{"compound": "a-SiO2 substrate with 4.1 Si-CH3 sites per square nanometre", "system": "(dimethylamino)trimethylsilane adsorbed, 1.45 nm² of surface per supercell", "method": "r2SCAN+rVV10", "remark": "one patch of a glass that a learned potential made; the slab may have a lower form", "d(N_ads–H_surf), shortest [Å]": 2.47, "net Bader charge on the adsorbed molecule [e]": 0.02}
{"compound": "amorphous InGaZnO4 of low density (5.24 g/cm³)", "system": "In atom (bonded to 4 O; 3.84 Å from the defect) at an O vacancy holding two H (charge 0; as two H on metals; the missing O was bonded to 2 Ga and 1 Zn; nearest metals Ga at 1.9 Å, Zn at 2.1 Å, Ga at 2.2 Å, In at 3.4 Å and Ga at 3.7 Å)", "method": "r²SCAN", "remark": "not checked against measurements; a learned potential made the glass; with the core hole its sign may differ", "initial-state indium 1s core-electron binding energy minus its mean value in the film without defects [eV]": 0.34, "ΔE_B(In 1s, initial state) with respect to the same site in the defect-free cell [eV]": 0.03}
{"compound": "homoepitaxial Ru adatom at the A step of Ru(0001) (square microfacet, Ta in every third edge site)", "method": "RPBE", "remark": "the same calculation in r2SCAN+rVV10 missed its lab check on metal adatoms; the added element's arrangement is assumed", "adsorption energy at the base of the step, with respect to an isolated atom (negative means binding) [eV]": -5.755}
{"compound": "OH-terminated amorphous HfO2 (6.7 OH nm⁻²)", "system": "reaction Hf(NEtMe)4 → HfC12H32N4(H)* (in which the surface's O-H bond parts, with what it took from the surface in brackets; Hf(NEtMe)4 = tetrakis(ethylmethylamido)hafnium) at a full inhibitor layer of aniline (bound by aniline + OH* → C6H6N* + H2O; 4.2 per nm²), supercell area 1.19 nm², p_gas = 10 Pa", "method": "transition-state theory on ωB97M-V//r2SCAN+rVV10", "remark": "not checked against measurements; a product has no bond to the surface, and might desorb; a surface atom is drawn up, over an unknown barrier; an unconfirmed saddle; crowded by its periodic images; one patch of a glass that a learned potential made; the product can fall back, so it assumes a further step that takes 1 s; with estimated vibrations", "common logarithm of the net per-site reaction rate in s⁻¹ at 150 °C, competition from other reactions ignored": -32.5, "common logarithm of the net per-site reaction rate in s⁻¹ at 250 °C, competition from other reactions ignored": -30.2, "common logarithm of the net per-site reaction rate in s⁻¹ at 350 °C, competition from other reactions ignored": -28.6}